Computed values

Mo(110)-(2×1)-O (0.5 ML, threefold hollow sites), reaction Hf(NMe2)4 → C8H23HfN4* + H* (by C-H scission, on the surface's metal atoms; Hf(NMe2)4 = tetrakis(dimethylamido)hafnium) at a full inhibitor layer of butanethiol (bound by BuSH → C4H9S* + ½ H2; 5.0 per nm²), less one molecule per cell,, 1.82 nm² cell, gas at 10 Pa; transition-state theory on optB88-vdW//r2SCAN+rVV10 (remark: not checked against measurements; an unconfirmed saddle; the inhibitors move aside, over an unknown barrier; the reference layer relaxed to a lower form; with estimated vibrations); Arrhenius activation energy of the reaction from the adsorbed state (250 °C): 1.58 eV; log10 of the rate constant of the reaction from the adsorbed state in s⁻¹ (250 °C): -7.4; log10 of the reaction probability per collision (250 °C): -18.5
a-SiO2 surface covered with fluorine at 4.1 atoms/nm², reaction MoOCl4 → MoOCl3* + Cl*, 1.45 nm² cell; r2SCAN+rVV10 (remark: one patch of a glass that a learned potential made; the slab has a lower form); Bader charge of the reacting Si atom at the transition state: 3.25 e; Bader charge of the reacting O atom at the transition state: -1.46 e; Bader charge of the reacting Mo atom at the transition state: 2.42 e; Bader charge of the reacting Cl atom at the transition state: -0.61 e
pristine Ir(111), reaction C4H9S* → C4H9* + S* at a full inhibitor layer of butanethiol (bound by BuSH → C4H9S* + ½ H2; 5.7 per nm²), 1.59 nm² cell; optB88-vdW//r2SCAN+rVV10 (remark: r2SCAN+rVV10 missed its lab check on layers' densities and losses); activation barrier: 0.70 eV
pristine Cu(111), reaction Cu(dmap)2 → Cu(dmap)* + dmap* (Cu(dmap)2 = bis(1-dimethylamino-2-propoxo)copper), 1.48 nm² cell, gas at 10 Pa; transition-state theory on rev-vdW-DF2//r2SCAN+rVV10 (remark: this method missed its lab check on sticking probabilities; a higher saddle may lie on the way; a lower, reacted state exists; the product can fall back, so it assumes a further step that takes 1 s); log10 of the net rate per site in s⁻¹, ignoring competing reactions (150 °C): 3.3; log10 of the net rate per site in s⁻¹, ignoring competing reactions (250 °C): 2.6; log10 of the net rate per site in s⁻¹, ignoring competing reactions (350 °C): 2.1; log10 of the net rate per site in s⁻¹, ignoring competing reactions (450 °C): 1.6
a-HfO2 with a surface OH coverage of 6.7 per nm², (cyclopentadienyl)trimethoxohafnium adsorbed on a full inhibitor layer of butanethiol (bound by BuSH + OH* → C4H9S* + H2O; 3.3 per nm²), 1.19 nm² cell; transition-state theory on r2SCAN+rVV10 (remark: not checked against measurements; one patch of a glass that a learned potential made; with estimated vibrations); Arrhenius activation energy of molecular desorption (250 °C): 0.63 eV; log10 of the prefactor of molecular desorption in s⁻¹ (250 °C): 18.3; log10 of the rate constant of molecular desorption in s⁻¹ (150 °C): 10.8; log10 of the rate constant of molecular desorption in s⁻¹ (250 °C): 12.2
pristine Ru(0001), reaction C4H7O2* + H2 → nPrCOOH + H* at a full inhibitor layer of butanoic acid (bound by nPrCOOH → C4H7O2* + ½ H2; 6.3 per nm²), 1.57 nm² cell, gas at 10 Pa; transition-state theory on r2SCAN+rVV10 (remark: this method missed its lab check on layers' densities and losses); log10 of the net rate per site in s⁻¹, ignoring competing reactions (150 °C): -10.9; log10 of the net rate per site in s⁻¹, ignoring competing reactions (250 °C): -6.9; log10 of the net rate per site in s⁻¹, ignoring competing reactions (350 °C): -4.2; log10 of the net rate per site in s⁻¹, ignoring competing reactions (450 °C): -2.3
bare c-TaN(100) (distorted), reaction MoO2Cl2 → MoO2Cl* + Cl* at a full inhibitor layer of bis(dimethylamino)dimethylsilane (bound by SiMe2(NMe2)2 → SiC4H12N* + C2H6N*; 1.3 per nm²), less one molecule per cell,, 1.54 nm² cell; r2SCAN+rVV10 (remark: not checked against measurements; the ideal slab's distortion is peculiar to this cell); activation barrier (from the adsorbed state): 0.43 eV
Ge(100)-(2×1), with one H on each dimer atom, reaction Si2H6 → SiH3* + SiH3*, 1.28 nm² cell; optB88-vdW//r2SCAN+rVV10 (remark: not checked against measurements); reaction energy (from the separated reactants to the adsorbed products, with the surface annealed): 0.94 eV